{"formula": "Mg2TiCuZn2CdSi2", "sg": "Amm2, #38", "xc": "PET-MAD-S 1.6 (machine-learned potential)", "shear modulus (Hill average) [GPa]": 42.90, "Young's modulus (Hill average) [GPa]": 110.7, "highest zone-centre vibration of the computed cell [cm⁻¹]": 318.2, "energy of mixing from Mg3CuZn2CdSi2 and Ti3CuZn2CdSi2 in the Amm2 structure [meV/atom]": -12.54, "Poisson's ratio (Hill average)": 0.290, "longitudinal speed of sound in a polycrystal [km/s]": 5.285}
{"formula": "InGeTe", "sg": "R-3m", "xc": "r2SCAN+rVV10", "calculated band gap [eV]": 0.00}
{"formula": "GaAl4As3Sb2 (100)", "sg": "I-4m2, #119", "case": "8.3 Å thick film", "xc": "PET-MAD-S 1.6 (machine-learned potential)", "surface energy [J/m²]": 0.69}
{"formula": "delafossite ScAgO2 (11-20)", "case": "4.8 Å thick film", "xc": "r2SCAN", "electron affinity [eV]": 2.28}
{"formula": "VBr2", "sg": "P-3m1", "case": "neutral Br interstitial, 27-atom cell", "xc": "r2SCAN+D3(BJ)", "remark": "not the ground state", "net spin moment of the cell [μB]": 26, "largest spin moment on one atom [μB]": 2.713}
{"formula": "Hf4Zr2CN5", "sg": "C2/m", "xc": "TM", "density of states within about 0.4 eV of the Fermi level [states/eV per atom]": 0.289}
{"formula": "Rb2Ag2ZrS2Se2", "sg": "C2, #5", "case": "Ti_Zr defect, site fraction 1/4", "xc": "DD-r2SCANH", "calculated widest gap near the Fermi level [eV]": 3.543, "calculated gap between filled and empty levels [eV]": 3.543}
{"formula": "In2AlBAs4", "sg": "Amm2", "xc": "HSEsol", "calculated gap between filled and empty levels [eV]": 0.198}